{"compound": "hexagonal Mn3FeO8", "space_group": "P63mc", "method": "r2SCAN+U", "average QTAIM charge of Mn [e]": 2.00, "average QTAIM charge of Fe [e]": 1.98, "average QTAIM charge of O [e]": -1.00}
{"compound": "Nb2CS MAX phase", "method": "r²SCAN", "average QTAIM charge of Nb [e]": 1.57, "average QTAIM charge of C [e]": -1.88, "average QTAIM charge of S [e]": -1.25}
{"compound": "Zn2(O2)F4", "space_group": "C2/m", "method": "r2SCAN+rVV10", "average QTAIM charge of Zn [e]": 1.51, "average QTAIM charge of O [e]": 0.00, "average QTAIM charge of F [e]": -0.75}
{"compound": "orthorhombic Ir2AuZn4", "space_group": "Cmmm", "method": "r²SCAN", "average QTAIM charge of Ir [e]": -0.81, "average QTAIM charge of Au [e]": -0.52, "average QTAIM charge of Zn [e]": 0.53}